Relaxed structures from a DFT study of a Ga vacancy near the interface of Al2SiO5 on GaN(0001)

They can include metastable forms and reference structures, such as a clean host or a free molecule. Learned potentials proposed many of the starting structures, and made any amorphous part.

A periodic cell (Al30Ga74H4N75O76Si15, charge +2, net moment 1 μB), relaxed in r2SCAN:
274
Lattice="11.4785 0 0 -0.4415 11.47 0 0.5053 -0.5656 23.5528" pbc="T T T"
N 3.562 0.956 0.037
N 0.959 10.155 0.027
N 0.451 1.68 0.079
N 2.692 4.014 0.134
Ga 3.548 7.558 0.095
N 10.239 7.848 0.068
N 7.168 8.557 0.106
N 9.346 10.856 0.095
N 7.995 5.574 0.171
Ga 8.434 0.723 0.508
Ga 5.36 1.516 0.514
Ga 10.662 3.022 0.643
Ga 7.554 3.723 0.58
Ga 1.371 5.321 0.623
Ga 9.829 6.005 0.615
Ga 5.799 9.834 0.555
Ga 2.772 10.589 0.57
Ga 2.226 2.225 0.704
Ga 4.496 4.581 0.652
Ga 6.574 6.804 0.721
Ga 0.53 8.367 0.653
Ga 8.882 9.066 0.738
Ga -0.365 11.394 0.72
N 8.453 0.659 2.488
N 5.387 1.478 2.498
N 7.634 3.692 2.537
N 5.776 9.845 2.53
N 2.714 10.658 2.538
N 2.332 2.278 2.629
N 10.706 2.995 2.591
N 1.456 5.368 2.575
N 9.784 6.035 2.577
N 0.517 8.365 2.581
N -0.374 11.394 2.638
N 4.685 4.753 2.738
N 8.856 9.041 2.656
N 6.456 6.606 2.761
Ga 6.699 0.183 3.182
Ga 3.641 0.965 3.213
Ga 8.943 2.428 3.191
Ga 5.896 3.235 3.215
Ga 2.786 4.103 3.234
Ga 11.14 4.78 3.223
Ga 8.036 5.445 3.231
Ga 1.845 7.132 3.238
Ga 10.23 7.802 3.248
Ga 7.046 8.545 3.248
Ga 4.013 9.41 3.2
Ga 0.97 10.143 3.243
Ga 9.321 10.865 3.234
Ga 0.545 1.725 3.255
N 5.074 6.162 3.282
N 5.046 6.189 4.848
N 6.734 0.148 5.13
N 8.956 2.427 5.138
N 5.88 3.178 5.146
N 4.084 9.328 5.124
N 3.646 0.91 5.158
N 0.561 1.681 5.191
N 2.771 3.981 5.16
N 11.175 4.744 5.155
N 8.098 5.473 5.16
N 1.895 7.049 5.154
N 10.287 7.808 5.181
N 7.161 8.558 5.166
N 0.996 10.111 5.178
N 9.375 10.86 5.17
Ga 4.554 4.45 5.735
Ga 6.764 6.749 5.73
Ga 3.688 7.522 5.7
Ga 11.58 -0.101 5.839
Ga 8.501 0.66 5.808
Ga 5.41 1.413 5.799
Ga 2.327 2.191 5.822
Ga 10.713 2.958 5.801
Ga 7.64 3.69 5.802
Ga 1.453 5.253 5.805
Ga 9.857 6.014 5.798
Ga 0.57 8.339 5.836
Ga 8.942 9.076 5.807
Ga 5.848 9.844 5.803
Ga 2.753 10.605 5.833
N 8.516 0.662 7.747
N 5.4 1.438 7.731
N 10.718 2.959 7.74
N 7.627 3.704 7.734
N 4.533 4.5 7.678
N 1.456 5.257 7.734
N 9.854 6.018 7.725
N 6.713 6.761 7.669
N 3.689 7.52 7.656
N 8.948 9.068 7.747
N 5.842 9.846 7.736
N 11.582 -0.115 7.794
N 2.327 2.185 7.778
N 0.593 8.338 7.773
N 2.767 10.589 7.779
Ga 8.071 5.51 8.31
Ga 7.169 8.548 8.349
Ga 6.736 0.175 8.356
Ga 3.66 0.899 8.42
Ga 0.542 1.678 8.405
Ga 8.962 2.446 8.394
Ga 5.843 3.227 8.363
Ga 2.779 3.988 8.385
Ga 11.173 4.739 8.372
Ga 4.968 6.254 8.393
Ga 1.924 7.038 8.37
Ga 10.297 7.803 8.375
Ga 4.087 9.292 8.409
Ga 9.366 10.842 8.44
Ga 1.006 10.121 8.481
N 8.089 5.532 10.229
N 6.729 0.206 10.269
N 8.967 2.47 10.345
N 5.829 3.25 10.304
N 2.763 3.99 10.348
N 11.185 4.738 10.311
N 4.956 6.241 10.339
N 1.924 7.038 10.301
N 10.328 7.796 10.305
N 7.158 8.542 10.28
N 3.658 0.896 10.378
N 0.521 1.676 10.361
N 4.082 9.273 10.361
N 9.326 10.833 10.413
N 0.998 10.155 10.483
Ga 5.424 1.447 10.941
Ga 2.307 2.188 10.885
Ga 7.615 3.778 10.859
Ga 9.847 6.023 10.862
Ga 6.734 6.759 10.892
Ga 0.606 8.305 10.939
Ga 5.86 9.857 10.883
Ga 8.455 0.691 10.974
Ga 10.717 2.99 10.991
Ga 4.519 4.492 11.045
Ga 1.452 5.286 10.957
Ga 8.921 8.993 11.009
Ga 11.505 -0.081 11.058
Ga 3.66 7.502 11.109
Ga 2.834 10.574 11.116
H 8.992 8.603 12.483
O 6.041 10.312 12.59
O 2.26 2.071 12.744
O 7.588 3.819 12.706
O 9.798 5.658 12.703
O 6.84 6.389 12.675
O 1.002 8.189 12.743
O 8.366 1.071 12.836
O 5.48 1.805 12.798
O 11.111 0.363 12.906
O 11.121 3.15 12.887
O 4.176 4.154 12.909
O 1.19 5.454 12.852
O 3.593 7.05 12.885
O 3.327 10.468 12.884
Al 7.136 2.249 13.419
Al 0.638 1.772 13.519
Al 11.149 4.827 13.497
Al 8.199 5.42 13.516
Al 3.889 2.234 13.59
Al 2.166 6.65 13.78
Al 9.53 0.178 13.887
O 8.169 10.087 14.01
Si 6.48 10.071 14.084
Si 0.581 8.826 14.173
Al 6.358 7.046 14.276
Si 4.291 4.765 14.442
Si 2.89 10.808 14.384
O 10.519 8.863 14.463
O 1.357 10.209 14.453
O 8.135 7.029 14.61
O 5.958 8.654 14.633
O 3.496 0.909 14.674
Al 8.857 8.621 14.838
O 8.759 4.483 14.904
O 5.562 5.609 14.854
O 6.504 -0.273 15.134
O 7.167 2.406 15.092
O 4.133 3.244 15.122
O 2.937 5.476 15.09
O 1.189 7.546 15.067
O 0.816 1.748 15.187
O 11.184 5.275 15.268
O 9.743 0.77 15.462
O 3.579 10.289 15.844
Si 9.764 4.788 16.056
Al 0.096 6.795 16.401
O 8.633 9.205 16.419
Al 5.644 -0.397 16.621
Al 1.114 0.957 16.628
Si 6.739 2.458 16.585
Al 3.771 2.349 16.695
O 5.391 1.507 16.843
Al 2.694 4.99 16.928
O 0.781 10.687 16.904
Al 9.515 1.331 17.021
O 10.076 3.44 16.956
O 1.635 3.548 17.041
O 9.695 6.157 16.972
O 6.608 3.904 17.24
O 2.754 1.039 17.321
O 1.453 6.205 17.39
O 11.183 8.213 17.35
Al 2.675 10.683 17.385
O 7.824 1.644 17.567
O 3.981 3.878 17.693
O 3.903 6.681 17.67
O 6.551 10.135 17.75
Al 11.638 3.3 17.842
O 6.698 6.825 17.773
Si 8.168 9.705 17.823
O 11.291 1.436 17.94
Si 0.405 9.483 17.944
O 9.392 -0.279 18.215
Al 8.431 6.778 18.223
O 2.037 9.1 18.163
O 4.238 10.827 18.204
Al 2.401 7.361 18.373
Si 5.294 6.937 18.523
Al 5.516 4.091 18.576
O 8.457 8.474 18.847
Al 5.473 10.117 19.206
O 11.252 10.201 19.217
Al 10.754 0.151 19.27
O 8.786 5.363 19.299
O 4.953 8.334 19.349
Al 7.506 1.753 19.403
O 11.285 4.121 19.357
O 9.105 2.594 19.563
O 5.318 5.602 19.553
O 6.155 2.839 19.658
Si 9.678 4.145 19.758
O 7.154 0.077 19.97
O 2.08 6.983 19.984
O 10.645 0.919 20.922
O 5.321 10.087 21.073
O 1.708 -0.345 21.303
O 1.389 2.578 21.338
O 2.299 4.728 21.283
O 9.351 7.266 21.332
O 2.883 9.065 21.331
O 7.584 1.966 21.405
O 10.016 3.883 21.392
Al 5.624 5.87 21.429
Si 2.269 6.357 21.436
O 6.302 7.491 21.354
Al 4.571 8.475 21.35
O 7.997 9.814 21.411
Al 9.376 2.165 21.547
O 4.573 2.613 21.458
Si 6.193 2.946 21.538
Al 0.409 4.226 21.496
O 6.657 4.49 21.531
O 0.326 6.075 21.461
O 0.188 8.667 21.456
Si 6.745 10.812 21.497
O 3.974 6.703 21.564
Al 7.885 8.096 21.733
Al 0.792 1.006 21.774
Al 3.019 3.225 21.822
Si 1.48 9.617 21.798
Si 10.841 7.335 21.868
H 4.027 0.406 22.569
H 9.856 10.208 22.628
H 8.423 5.045 22.704
N 7.147 -0.337 23.28
N 2.208 6.538 23.34
N 9.438 1.933 23.446
N 6.273 2.732 23.492
N 11.658 4.191 23.499
N 5.415 5.731 23.544
N 4.581 8.784 23.465

A periodic cell (Al30Ga74H4N75O76Si15, charge +1), relaxed in r2SCAN:
274
Lattice="11.4785 0 0 -0.4415 11.47 0 0.5053 -0.5656 23.5528" pbc="T T T"
N 3.563 0.966 0.037
N 4.899 6.32 0.021
N 0.956 10.162 0.027
N 0.457 1.685 0.084
N 2.703 4.02 0.148
N 10.234 7.855 0.074
N 7.169 8.559 0.114
N 9.345 10.86 0.098
N 8.004 5.575 0.169
Ga 3.54 7.585 0.263
Ga 8.433 0.725 0.513
Ga 5.361 1.518 0.517
Ga 7.564 3.724 0.585
Ga 9.835 6.016 0.632
Ga 5.791 9.831 0.576
Ga 2.766 10.603 0.591
Ga 2.232 2.232 0.718
Ga 10.671 3.024 0.662
Ga 4.507 4.588 0.669
Ga 1.389 5.337 0.654
Ga 6.582 6.803 0.735
Ga 0.523 8.376 0.673
Ga -0.367 11.399 0.727
Ga 8.88 9.07 0.752
N 8.439 0.653 2.491
N 5.388 1.47 2.495
N 7.643 3.687 2.539
N 5.731 9.812 2.538
N 2.708 10.669 2.543
N 0.056 -0.063 2.642
N 2.337 2.286 2.639
N 10.714 3.009 2.604
N 1.487 5.411 2.592
N 9.794 6.038 2.586
N 0.503 8.373 2.589
N 4.704 4.731 2.743
N 8.847 9.04 2.666
N 6.483 6.591 2.768
Ga 3.906 9.216 3.128
Ga 6.67 0.144 3.176
Ga 3.641 0.946 3.211
Ga 8.948 2.423 3.193
Ga 5.904 3.218 3.216
Ga 2.792 4.118 3.235
Ga 11.178 4.809 3.223
Ga 8.053 5.44 3.236
Ga 2.028 7.241 3.16
Ga 7.031 8.543 3.247
Ga 0.966 10.147 3.233
Ga 9.314 10.863 3.234
Ga 0.55 1.731 3.257
N 5.096 6.145 3.281
Ga 10.249 7.809 3.25
N 5.06 6.177 4.856
N 6.734 0.141 5.129
N 8.961 2.424 5.142
N 5.887 3.171 5.15
N 1.906 7.055 5.132
N 4.08 9.32 5.11
N 3.648 0.911 5.161
N 0.564 1.681 5.196
N 2.777 3.983 5.163
N 11.183 4.745 5.159
N 8.105 5.468 5.168
N 10.287 7.808 5.187
N 7.16 8.554 5.17
N 0.995 10.113 5.176
N 9.375 10.859 5.172
Ga 4.561 4.449 5.73
Ga 6.767 6.745 5.728
Ga 3.685 7.526 5.696
Ga 11.583 -0.104 5.832
Ga 8.497 0.655 5.802
Ga 5.411 1.405 5.794
Ga 2.332 2.192 5.816
Ga 10.718 2.962 5.795
Ga 7.644 3.686 5.8
Ga 1.464 5.277 5.782
Ga 9.864 6.015 5.795
Ga 0.586 8.328 5.811
Ga 8.94 9.073 5.801
Ga 5.826 9.834 5.783
Ga 2.764 10.591 5.809
N 8.514 0.661 7.747
N 5.4 1.434 7.731
N 10.719 2.959 7.74
N 7.628 3.702 7.737
N 4.536 4.496 7.679
N 1.459 5.258 7.727
N 9.856 6.017 7.727
N 6.716 6.759 7.673
N 3.692 7.516 7.662
N 8.947 9.067 7.748
N 5.841 9.844 7.73
N 11.581 -0.116 7.794
N 2.328 2.184 7.778
N 0.595 8.336 7.764
N 2.767 10.587 7.772
Ga 6.734 0.169 8.35
Ga 8.074 5.509 8.305
Ga 7.167 8.549 8.342
Ga 3.659 0.894 8.411
Ga 0.543 1.676 8.397
Ga 8.963 2.444 8.388
Ga 5.843 3.223 8.359
Ga 2.779 3.989 8.374
Ga 11.179 4.74 8.362
Ga 4.97 6.252 8.389
Ga 1.925 7.038 8.361
Ga 10.301 7.804 8.363
Ga 4.088 9.29 8.398
Ga 9.365 10.841 8.432
Ga 1.008 10.117 8.466
N 8.088 5.531 10.229
N 6.727 0.205 10.268
N 8.966 2.469 10.343
N 5.828 3.247 10.303
N 2.763 3.989 10.345
N 11.186 4.738 10.308
N 4.956 6.238 10.34
N 1.922 7.038 10.299
N 10.327 7.796 10.299
N 7.156 8.542 10.279
N 3.656 0.893 10.377
N 0.519 1.674 10.358
N 4.083 9.272 10.356
N 9.323 10.834 10.411
N 0.996 10.153 10.479
Ga 5.42 1.446 10.938
Ga 2.306 2.188 10.878
Ga 7.614 3.776 10.853
Ga 1.453 5.285 10.949
Ga 9.847 6.023 10.853
Ga 6.732 6.759 10.885
Ga 0.605 8.303 10.932
Ga 5.858 9.858 10.882
Ga 8.453 0.692 10.971
Ga 10.717 2.989 10.982
Ga 4.517 4.489 11.041
Ga 8.92 8.992 11.002
Ga 11.502 -0.083 11.052
Ga 3.659 7.502 11.102
Ga 2.833 10.569 11.107
H 8.994 8.606 12.479
O 6.024 10.315 12.593
O 2.249 2.082 12.74
O 7.581 3.821 12.702
O 9.797 5.662 12.699
O 6.839 6.394 12.673
O 0.984 8.175 12.745
O 8.355 1.075 12.837
O 5.47 1.807 12.798
O 11.101 0.365 12.904
O 11.113 3.151 12.884
O 4.172 4.154 12.911
O 1.194 5.449 12.851
O 3.587 7.057 12.881
O 3.318 10.434 12.877
Al 7.124 2.254 13.419
Al 0.63 1.773 13.511
Al 11.149 4.828 13.488
Al 8.195 5.423 13.506
Al 3.878 2.235 13.594
Al 2.16 6.656 13.775
Al 9.519 0.181 13.886
O 8.153 10.09 14.005
Si 6.465 10.073 14.086
Si 0.565 8.82 14.171
Al 6.353 7.044 14.274
Si 4.284 4.764 14.443
O 1.344 10.204 14.44
Si 2.881 10.796 14.372
O 10.504 8.871 14.464
O 3.477 0.894 14.647
O 8.13 7.033 14.611
O 5.951 8.651 14.633
O 5.561 5.603 14.85
Al 8.843 8.629 14.84
O 8.745 4.482 14.893
O 6.489 -0.275 15.142
O 7.133 2.408 15.094
O 4.102 3.248 15.131
O 2.944 5.5 15.092
O 1.171 7.542 15.07
O 0.799 1.742 15.184
O 11.181 5.263 15.263
O 9.729 0.765 15.465
O 3.564 10.284 15.84
Si 9.756 4.774 16.041
Al 0.09 6.779 16.41
O 8.621 9.23 16.414
Al 5.622 -0.375 16.628
Al 1.084 0.896 16.598
Si 6.701 2.459 16.588
Al 3.692 2.39 16.731
O 5.342 1.526 16.845
O 10.088 3.405 16.904
Al 2.736 5.031 16.943
O 0.765 10.639 16.882
Al 9.498 1.356 17.016
O 1.708 3.537 17.002
O 9.688 6.136 16.966
O 6.603 3.909 17.24
O 2.718 1.014 17.308
O 1.45 6.199 17.399
O 11.165 8.187 17.368
Al 2.661 10.666 17.382
O 7.796 1.641 17.561
O 3.993 3.899 17.725
O 3.89 6.659 17.68
Al 11.677 3.282 17.769
O 6.693 6.809 17.777
Si 8.158 9.713 17.827
O 6.541 10.144 17.763
O 11.3 1.423 17.912
Si 0.39 9.461 17.951
O 9.38 -0.269 18.222
Al 8.428 6.764 18.231
O 2.024 9.086 18.173
O 4.221 10.824 18.204
Al 2.394 7.352 18.402
Si 5.291 6.93 18.535
Al 5.533 4.103 18.595
O 8.454 8.468 18.831
Al 5.452 10.101 19.21
O 11.242 10.205 19.209
Al 10.752 0.161 19.266
O 11.297 4.122 19.254
O 8.801 5.345 19.294
O 4.942 8.33 19.332
Al 7.514 1.762 19.413
O 9.128 2.582 19.53
O 5.321 5.607 19.57
O 6.169 2.853 19.666
Si 9.723 4.13 19.718
O 7.147 0.094 19.99
O 2.068 6.971 20.007
O 10.658 0.924 20.919
O 5.319 10.078 21.071
O 1.703 -0.345 21.298
O 2.306 4.739 21.319
O 9.347 7.271 21.333
O 2.874 9.068 21.326
O 7.611 2.008 21.401
O 1.401 2.589 21.354
O 10.075 3.866 21.353
O 6.299 7.505 21.364
Al 4.561 8.479 21.422
O 7.996 9.811 21.405
Al 9.399 2.169 21.549
O 4.584 2.62 21.46
Al 5.607 5.892 21.473
O 0.313 6.069 21.478
Si 2.302 6.371 21.47
O 0.182 8.668 21.456
Si 6.742 10.805 21.501
Si 6.204 2.962 21.553
Al 0.434 4.24 21.568
O 6.643 4.513 21.552
O 3.978 6.712 21.57
Al 7.883 8.097 21.749
Al 0.802 1.013 21.78
Al 3.034 3.234 21.842
Si 1.474 9.618 21.804
Si 10.838 7.334 21.875
H 4.023 0.413 22.569
H 9.856 10.206 22.632
H 8.432 5.054 22.703
N 7.148 -0.332 23.276
N 9.451 1.937 23.448
N 2.216 6.555 23.357
N 6.281 2.737 23.494
N 11.67 4.197 23.529
N 4.575 8.797 23.456

A periodic cell (Al30Ga74H4N75O76Si15, charge +1, net moment 2 μB), relaxed in r2SCAN:
274
Lattice="11.4785 0 0 -0.4415 11.47 0 0.5053 -0.5656 23.5528" pbc="T T T"
N 3.587 0.928 0.027
N 4.96 6.286 0.004
N 7.238 8.611 0.019
N 0.998 10.134 0.034
N 0.467 1.664 0.054
N 2.686 3.965 0.061
N 8.072 5.548 0.059
N 10.28 7.843 0.056
N 9.384 10.872 0.07
Ga 8.461 0.725 0.488
Ga 5.386 1.493 0.488
Ga 7.569 3.73 0.534
Ga 4.501 4.512 0.537
Ga 3.619 7.548 0.476
Ga 5.849 9.835 0.539
Ga 10.685 3.005 0.635
Ga 1.411 5.295 0.609
Ga 9.874 6 0.594
Ga 6.692 6.829 0.579
Ga 0.582 8.331 0.646
Ga 2.821 10.557 0.576
Ga 2.241 2.195 0.676
Ga 8.935 9.081 0.706
Ga -0.327 11.379 0.708
N 3.433 7.735 2.428
N 8.478 0.685 2.476
N 5.403 1.435 2.475
N 7.609 3.731 2.511
N 4.455 4.256 2.467
N 6.953 6.874 2.505
N 5.852 9.886 2.518
N 2.758 10.626 2.547
N 2.287 2.187 2.606
N 10.694 2.976 2.586
N 1.422 5.29 2.571
N 9.835 6.034 2.56
N 0.552 8.334 2.584
N 8.954 9.106 2.629
N -0.34 11.375 2.627
Ga 6.729 0.188 3.17
Ga 3.646 0.932 3.195
Ga 0.525 1.693 3.248
Ga 8.924 2.455 3.174
Ga 5.88 3.198 3.184
Ga 2.704 3.991 3.216
Ga 11.142 4.755 3.215
Ga 8.079 5.48 3.202
Ga 1.846 7.04 3.248
Ga 10.266 7.814 3.23
Ga 7.163 8.644 3.225
Ga 4.102 9.379 3.19
Ga 1.007 10.114 3.233
Ga 9.361 10.902 3.223
N 6.727 0.177 5.131
N 8.929 2.461 5.13
N 5.847 3.221 5.127
N 8.063 5.514 5.145
N 4.079 9.358 5.141
N 3.635 0.933 5.153
N 0.541 1.692 5.193
N 2.739 3.985 5.158
N 11.152 4.755 5.159
N 1.865 7.058 5.18
N 10.269 7.826 5.175
N 7.165 8.603 5.161
N 0.993 10.119 5.181
N 9.372 10.891 5.168
N 4.96 6.288 5.37
Ga 11.578 -0.091 5.836
Ga 8.49 0.688 5.801
Ga 5.397 1.442 5.787
Ga 2.308 2.199 5.821
Ga 10.692 2.973 5.795
Ga 7.609 3.729 5.785
Ga 4.505 4.457 5.78
Ga 1.433 5.268 5.814
Ga 9.835 6.034 5.787
Ga 6.768 6.813 5.776
Ga 3.612 7.602 5.806
Ga 0.551 8.346 5.834
Ga 8.939 9.106 5.805
Ga 5.835 9.869 5.806
Ga 2.754 10.626 5.825
N 8.501 0.685 7.746
N 5.385 1.459 7.729
N 10.7 2.975 7.741
N 7.605 3.73 7.729
N 4.504 4.503 7.731
N 9.837 6.036 7.724
N 6.716 6.798 7.726
N 3.642 7.567 7.75
N 5.829 9.868 7.75
N 11.57 -0.098 7.797
N 2.307 2.201 7.784
N 1.438 5.273 7.751
N 0.569 8.357 7.782
N 8.935 9.093 7.752
N 2.75 10.614 7.786
Ga 8.061 5.528 8.322
Ga 6.721 0.197 8.355
Ga 3.643 0.921 8.42
Ga 0.524 1.694 8.405
Ga 8.942 2.469 8.386
Ga 5.828 3.241 8.375
Ga 2.75 4.001 8.407
Ga 11.154 4.756 8.373
Ga 4.947 6.279 8.404
Ga 1.885 7.056 8.405
Ga 10.277 7.823 8.376
Ga 7.161 8.585 8.375
Ga 4.072 9.333 8.44
Ga 9.353 10.867 8.436
Ga 0.992 10.137 8.483
N 8.076 5.547 10.242
N 6.713 0.225 10.273
N 8.95 2.488 10.342
N 5.815 3.264 10.315
N 11.168 4.753 10.318
N 1.897 7.053 10.332
N 10.308 7.812 10.309
N 7.145 8.567 10.308
N 3.639 0.912 10.386
N 0.503 1.691 10.364
N 2.742 4.004 10.369
N 4.939 6.258 10.358
N 4.072 9.298 10.386
N 9.311 10.854 10.412
N 0.981 10.169 10.494
Ga 5.404 1.463 10.947
Ga 2.288 2.202 10.895
Ga 7.6 3.793 10.862
Ga 9.833 6.039 10.868
Ga 6.718 6.777 10.899
Ga 5.846 9.882 10.907
Ga 8.44 0.71 10.974
Ga 10.699 3.004 10.99
Ga 1.433 5.298 10.975
Ga 0.582 8.321 10.958
Ga 8.911 9.017 11.019
Ga 11.488 -0.066 11.061
Ga 4.502 4.508 11.056
Ga 3.641 7.522 11.123
Ga 2.816 10.589 11.127
H 9.017 8.65 12.497
O 6.02 10.354 12.611
O 7.571 3.831 12.707
O 9.79 5.675 12.71
O 6.834 6.406 12.683
O 8.351 1.084 12.838
O 5.455 1.816 12.802
O 2.234 2.09 12.753
O 0.961 8.182 12.764
O 11.089 0.372 12.91
O 11.101 3.158 12.89
O 4.161 4.163 12.92
O 1.183 5.455 12.871
O 3.571 7.073 12.897
O 3.311 10.431 12.889
Al 7.112 2.26 13.413
Al 0.616 1.779 13.523
Al 11.137 4.833 13.501
Al 8.187 5.431 13.516
Al 3.866 2.24 13.609
Al 2.152 6.661 13.8
Al 9.507 0.182 13.894
O 8.14 10.093 14.027
Si 6.452 10.083 14.103
Si 0.551 8.827 14.193
Al 6.346 7.048 14.288
O 1.33 10.215 14.442
Si 2.872 10.796 14.383
Si 4.278 4.766 14.453
O 10.492 8.886 14.485
O 8.123 7.035 14.622
O 5.936 8.655 14.629
O 3.463 0.894 14.65
O 8.759 4.475 14.884
O 5.56 5.6 14.855
Al 8.834 8.631 14.861
O 7.113 2.407 15.082
O 4.086 3.253 15.14
O 2.947 5.514 15.104
O 1.159 7.549 15.091
O 6.473 -0.27 15.16
O 0.788 1.741 15.196
O 11.193 5.253 15.275
O 9.733 0.758 15.472
O 3.551 10.279 15.846
Si 9.762 4.762 16.04
Al 0.094 6.764 16.436
O 8.624 9.215 16.439
Al 5.606 -0.366 16.646
Al 1.06 0.838 16.579
Si 6.674 2.448 16.575
O 5.307 1.532 16.845
Al 3.629 2.407 16.752
O 10.104 3.382 16.879
O 0.751 10.59 16.878
Al 9.494 1.378 17.013
O 1.765 3.52 16.983
Al 2.771 5.051 16.963
O 9.691 6.123 16.961
O 6.614 3.903 17.218
O 2.687 0.989 17.306
O 1.458 6.188 17.421
O 11.154 8.156 17.412
Al 2.651 10.648 17.393
O 7.776 1.617 17.526
Al 11.713 3.254 17.726
O 4.007 3.9 17.746
O 3.89 6.634 17.682
O 6.705 6.803 17.725
Si 8.14 9.707 17.843
O 6.527 10.136 17.758
O 11.305 1.401 17.893
Si 0.385 9.435 17.975
O 9.361 -0.274 18.236
Al 8.427 6.751 18.223
O 2.021 9.071 18.194
O 4.206 10.819 18.214
Al 2.406 7.34 18.434
Si 5.314 6.921 18.508
Al 5.561 4.094 18.582
O 8.426 8.454 18.849
O 11.317 4.111 19.195
Al 5.439 10.081 19.212
O 11.239 10.2 19.218
Al 10.745 0.154 19.253
O 8.809 5.318 19.271
O 4.96 8.314 19.294
Al 7.537 1.734 19.375
O 9.16 2.549 19.45
O 5.379 5.6 19.539
O 6.202 2.834 19.638
Si 9.745 4.099 19.665
O 7.091 0.088 19.957
O 2.077 6.969 20.039
O 10.673 0.901 20.907
O 5.353 10.034 21.077
O 1.746 -0.369 21.299
O 7.659 1.976 21.34
O 1.406 2.561 21.29
O 10.099 3.826 21.297
O 2.328 4.718 21.28
O 9.393 7.292 21.29
O 6.357 7.492 21.336
O 2.928 9.048 21.348
O 8.046 9.866 21.338
O 4.603 2.589 21.407
Al 5.659 5.879 21.44
O 0.232 8.648 21.448
Al 9.43 2.144 21.529
Si 6.231 2.925 21.497
Al 0.453 4.226 21.53
O 6.665 4.478 21.516
O 0.299 6.028 21.462
Si 2.402 6.346 21.478
O 4.046 6.675 21.513
Al 4.606 8.442 21.488
Si 6.758 10.811 21.469
Al 7.937 8.143 21.659
Al 0.823 0.987 21.75
Al 3.041 3.193 21.765
Si 10.877 7.314 21.849
Si 1.521 9.593 21.805
H 4.046 0.366 22.558
H 8.553 4.985 22.591
H 9.893 10.231 22.603
N 7.181 -0.34 23.25
N 9.464 1.933 23.428
N 6.314 2.687 23.407
N 2.301 6.518 23.352
N 11.689 4.167 23.495
N 4.634 8.749 23.466
